Simulation summary

Task: estimate the PBEsol+DMFT result for Ru (+3% uniaxial strain parallel to [11-20]).
Answer: largest screened d-shell local moment in the paramagnetic phase 0.068 μ_B, max. d-shell μ_inst 1.589 μ_B and QP mass enhancement 1.189

Q: What does PBEsol give for Ta3Nb3As3Sb2P (C2, monoclinic) (P = 6 GPa)?
A: The cell volume per atom is 17 Å³ per atom.

Q: What does PET-OMat-S (machine-learned potential) give for VWCN (P3m1, trigonal) (+1.6% uniaxial strain parallel to [11-20])?
A: The energy relative to the unstrained structure is 4.363 meV atom⁻¹ and the applied uniaxial stress (σ > 0 for tension) is 9.038 GPa.

Task: estimate the r²SCAN+D3(BJ) result for La4AsPBr4 (C2/m, monoclinic).
Answer: DOS within ~0.2 eV of EF 0.341 states/eV per atom

Task: estimate the PET-OMAD-S (machine-learned potential) result for MgLaAgP2 (P3m1, trigonal).
Answer: C44 36.43 GPa, Poisson's ratio νH in the Hill approximation 0.288, aggregate compressional wave velocity VP 4.909 km s⁻¹, isotropic aggregate VS 2.678 km s⁻¹ and Debye characteristic temperature from elastic data 320.9 K

Q: What does HSE06 give for HfTa2NbC4 (Pmmm) (remark: doubtful: it includes the strain energy of another functional's geometry)?
A: The heat of formation is -0.8 eV atom⁻¹.

Q: What does PBEsol+D3(BJ) give for CsLiCu2Br4 (I222, orthorhombic)?
A: The harmonic average of the effective mass of holes over crystal directions is 1.743 m_e.

Task: estimate the rVV10 result for SnGeBi2Te5 (R3m, rhombohedral) (+0.8% uniaxial strain parallel to [1-100]).
Answer: energy relative to the unstrained structure 0.310 meV atom⁻¹ and applied uniaxial stress (σ > 0 for tension) 0.335 GPa

Q: What does HSE06 give for HfPd6Zn (P4/mmm, tetragonal)?
A: The DOS within ~0.2 eV of EF is 0.471 states/eV per atom.

Task: estimate the M06-SX result for Mg6InAl (P4/mmm, tetragonal) (remark: doubtful: the k-mesh, or the interpolation on it, may be too coarse).
Answer: DOS within ~0.2 eV of EF 0.333 states/eV per atom

Task: estimate the PET-OMat-S (machine-learned potential) result for Pd2AuSn2 (P3m1, trigonal) (P = 3 GPa).
Answer: lowest ω_opt(Γ) (< 0 if imaginary) 50.31 cm-1

Q: What does PBEsol give for LaMn2AlGaGe (P4mm, tetragonal)?
A: The magnetic moment per atom is 0.2 μ_B/atom.

Q: What does RPA@r²SCAN give for ScTaAl4 (F-43m)?
A: The heat of formation is -0.4 eV atom⁻¹.

Q: What does r²SCAN give for AgIn2S3I (Cm)?
A: The heat of formation is -0.7 eV atom⁻¹.

Task: estimate the r²SCAN result for NaAl2S3I (Cm, monoclinic) (-2.25% equibiaxial strain in (001)).
Answer: energy relative to the unstrained structure 6.154 meV atom⁻¹ and ⟨σ∥⟩ (tension positive) -1.707 GPa

Q: What does HSE06 give for Hf2IrPd (Fm-3m, cubic) (lattice parameters set to Hf2MnPd values) (remark: without LO-TO splitting)?
A: The highest-frequency Γ mode without LO–TO splitting is 157 cm-1.